Task: estimate the DFT (r2SCAN) result for orthorhombic Zn4Sr3 (Cmcm).
Answer: unscreened Drude plasma frequency ħω_p 2.98 eV, minimum unscreened plasma energy over polarizations 1.60 eV, first (lowest) plasmon energy 10.17 eV, Q_LSP (−ε′/ε″) at 633 nm 0.71, solar-weighted absorptance of an optically thick sample 35 % and VLT (10 nm film) 36 %

Q: What does DFT (r2SCAN) give for monoclinic Zr2Y3CaN6 (C2/m)?
A: The per-atom electron population of the occupied Y(4d) states is 1.5, the DOS-weighted average of E − EF over occupied Y 4d states is -3.61 eV, the per-atom electron population of the occupied Zr(4d) states is 2.2, the DOS-weighted average of E − EF over occupied Zr 4d states is -4.01 eV, the per-atom electron population of the occupied N(2p) states is 4.2 and the DOS-weighted average of E − EF over occupied N 2p states is -3.60 eV.

Q: What does DFT (r2SCAN) give for orthorhombic InIrCa (Pnma)?
A: The bare plasma frequency ωpl is 4.19 eV, the √⟨v_F²⟩ is 5.63 ×10⁵ m/s, the λ × ρ0 is 17.1 ×10⁻¹⁶ Ω m², the smallest intraband plasma frequency is 3.86 eV, the largest principal plasma frequency is 4.43 eV and the resistivity–mean free path product along the best axis is 14.6 ×10⁻¹⁶ Ω m².

Task: estimate the DFT (r2SCAN) result for orthorhombic Ga2Cr3Mo3 (Pmm2).
Answer: Mo–Cr nearest-neighbor distance 2.37 angstrom, first-neighbor distance r(Cr–Cr) 2.39 angstrom, first-neighbor distance r(Mo–Mo) 2.43 angstrom and Cr–Ga nearest-neighbor distance 2.66 angstrom

Q: What does DFT (r2SCAN) give for rhombohedral ZnIr2MgSc4 (R-3m)?
A: The V/N is 17.9 Å³/atom.

Q: What does r²SCAN+rVV10 give for orthorhombic CeRa3Se7 (Imm2)?
A: The E_above_hull is 8 meV atom⁻¹, the cohesive energy is 4.36 eV per atom, the mass per unit volume is 6.33 g/cm3 and the ΔEf with SOC is -1.788 eV per atom.

Q: What does r²SCAN+U give for orthorhombic PuCr2CuO8 (Cmmm)?
A: The average QTAIM charge of Cu is 1.38 e, the average QTAIM charge of Cr is 2.04 e, the average QTAIM charge of Pu is 2.68 e and the average QTAIM charge of O is -1.02 e.

Task: estimate the DFT (r2SCAN) result for La2Pd6Al (R-3m).
Answer: elastic stiffness constant C11 177 GPa, elastic stiffness constant C12 83.0 GPa, elastic stiffness constant C13 93.6 GPa, elastic stiffness constant C33 151 GPa, elastic stiffness constant C44 32.8 GPa and elastic stiffness constant C14 -1.8 GPa

Q: What does r²SCAN+rVV10 give for monoclinic AuSb2As2 (C2/m)?
A: The formation enthalpy is 0.07 eV per atom.

Task: estimate the hybrid DFT (HSE06) result for LaCoN3 (P-1).
Answer: largest absolute integrated magnetization in any Co atomic sphere 1.32 Bohr magnetons and largest absolute integrated magnetization in any N atomic sphere 0.17 Bohr magnetons

Q: What does r²SCAN+U give for triclinic MnAgLi2Cl6 (P1)?
A: The mean Bader atomic volume of lithium is 3.8 Å³, the mean Bader atomic volume of silver is 17.3 Å³, the mean Bader atomic volume of manganese is 10.6 Å³ and the mean Bader atomic volume of chlorine is 28.8 Å³.

Task: estimate the r²SCAN+rVV10 result for orthorhombic ThAuRbSe3 (Cmcm).
Answer: effective mass of electrons along the crystallographic a axis 0.33 m_0, effective electron mass in the b direction 0.38 m_0 and me* along c 0.42 m_0

Task: estimate the r²SCAN+rVV10 result for K2PaTiTe4 (P2/m).
Answer: bandgap calculated with spin–orbit coupling (SOC) 0.09 eV

Task: estimate the r²SCAN+U+rVV10 result for Cs3MoCl6 (P-31c).
Answer: per-atom electron population of the occupied Cs(5p) states 6.0, barycentre of the filled part of the Cs 5p band referenced to the valence band edge Ev -6.81 eV, per-atom electron population of the occupied Mo(4d) states 4.5, barycentre of the filled part of the Mo 4d band referenced to the valence band edge Ev -2.28 eV, per-atom electron population of the occupied Cl(3p) states 5.6 and barycentre of the filled part of the Cl 3p band referenced to the valence band edge Ev -1.83 eV

Task: estimate the r²SCAN+rVV10 shifted to the HSE06 gap result for Ba2Cd2P3 (C2/m).
Answer: nb(589 nm) 3.44, refractive index for 589 nm light polarised at an angle of 6° to the a-axis 3.62 and refractive index approximately perpendicular to (001) at a wavelength of 589 nm 3.93

Q: What does DFT (r2SCAN) give for orthorhombic Sn2InRh3Y3 (Amm2)?
A: The interband imaginary permittivity ε″ at 0.5 eV is 44, the interband imaginary permittivity ε″ at 0.75 eV is 33, the interband imaginary permittivity ε″ at 1 eV is 31, the interband imaginary permittivity ε″ at 1.25 eV is 21, the interband imaginary permittivity ε″ at 1.5 eV is 20 and the interband imaginary permittivity ε″ at 2 eV is 16.